Calculations on Re4S5SeTe2 (space group P3m1, trigonal) (at 2 GPa) with PBE+D3(BJ) (remark: doubtful: a label or description may not fit the structure that was computed) yield an average distance from the Re site to its first coordination shell of 2.401 Å.